Simulation summary

According to r2SCAN, holmium scandium iridium silicide (Ho2ScIr2Si3) (Cmcm) has a mean energy for a set of vacant lattice sites of 1.86 eV.
At the r2SCAN level, the Zr-Cu-Al compound Zr4CuAl7 (R-3m) shows a mean energy for a set of vacant lattice sites of 2.21 eV.
At the r2SCAN level, Mo4FeCo3Si4 (Pm) shows a mean energy for a set of vacant lattice sites of 1.53 eV.
At the r²SCAN+rVV10 level, ScZrGe2 (P2/c) shows a mean energy for a set of vacant lattice sites of 2.06 eV.
At the r2SCAN level, the Sc-Fe-Co compound Sc2Fe3Co (P4332) shows a mean energy for a set of vacant lattice sites of 2.97 eV.
At the r2SCAN level, D023 MnPd3 (I4/mmm) shows a mean energy for a set of vacant lattice sites of 1.40 eV.
At the r2SCAN level, VCo3Si4 (R3) shows a mean energy for a set of vacant lattice sites of 1.04 eV.
At the r2SCAN level, the Hf-Ni compound HfNi (Pnma) shows a mean energy for a set of vacant lattice sites of 2.20 eV.
According to r²SCAN+rVV10, ordered Zr0.5Ti0.5Ge (Pmn21) has a mean energy for a set of vacant lattice sites of 1.93 eV.
According to r2SCAN, L12 Ni3Pt (Pm-3m) has a mean energy for a set of vacant lattice sites of 1.36 eV.
At the r2SCAN level, zirconium germanide (ZrGe2) (P6222) shows a mean energy for a set of vacant lattice sites of 2.10 eV.
At the r2SCAN level, the V-Ru-Ir compound VRu3Ir2 (Cmcm) shows a mean energy for a set of vacant lattice sites of 2.76 eV.
According to r2SCAN, calcium zirconium antimonide (CaZrSb2) (P-3m1) has a mean energy for a set of vacant lattice sites of 2.31 eV.
According to r2SCAN, the Sc-Hf-Cu compound Sc3HfCu8 (P4/mmm) has a mean energy for a set of vacant lattice sites of 1.42 eV.
According to r2SCAN, ScZrMnAl2Si (Cmc21) has a mean energy for a set of vacant lattice sites of 1.84 eV.
According to r2SCAN, the Mg-Ni-Cu compound Mg2Ni3Cu (R-3m) has a mean energy for a set of vacant lattice sites of 1.44 eV.
At the r²SCAN+rVV10 level, Y2CuSi (Amm2) shows a mean energy for a set of vacant lattice sites of 1.98 eV.
At the r2SCAN level, Sc2Hf2ZrGe3 (Cmcm) shows a mean energy for a set of vacant lattice sites of 2.30 eV.
At the r2SCAN level, manganese cobalt silicide (Mn3Co4Si) (I4/mmm) shows a mean energy for a set of vacant lattice sites of 2.12 eV.
At the r2SCAN level, BaMgAl (P4/nmm) shows a mean energy for a set of vacant lattice sites of 1.08 eV.
According to r2SCAN, the Fe-Ga compound Fe5Ga (Cmmm) has a mean energy for a set of vacant lattice sites of 0.98 eV.
At the r2SCAN level, the Sc-Mn-Co compound ScMnCo (P4122) shows a mean energy for a set of vacant lattice sites of 2.23 eV.
According to r2SCAN, zirconium ruthenium antimonide (ZrRuSb) (F-43m) has a mean energy for a set of vacant lattice sites of 1.25 eV.
According to r2SCAN, strontium samarium silicide (SrSm3Si4) (Cmcm) has a mean energy for a set of vacant lattice sites of 1.65 eV.
At the r2SCAN level, the Zr-Ni compound ZrNi (Pnma) shows a mean energy for a set of vacant lattice sites of 2.14 eV.
According to r2SCAN, Y2Ga2Sb (R-3m) has a mean energy for a set of vacant lattice sites of 2.18 eV.
At the r2SCAN level, ordered CoGa0.25Al0.75 (Im-3m) shows a mean energy for a set of vacant lattice sites of 1.35 eV.
According to r2SCAN, the Co-Ni compound Co2Ni7 (P-31m) has a mean energy for a set of vacant lattice sites of 1.58 eV.
At the r2SCAN level, VFeCo2 (P4/mmm) shows a mean energy for a set of vacant lattice sites of 1.89 eV.
At the r2SCAN level, L12 MnNi3 shows a mean energy for a set of vacant lattice sites of 2.12 eV.
At the r2SCAN level, the Ta-Mo-Ni compound Ta3Mo2Ni4 (I4/mmm) shows a mean energy for a set of vacant lattice sites of 2.63 eV.
At the r2SCAN level, La2Nb3Si4 (Pnma) shows a mean energy for a set of vacant lattice sites of 2.33 eV.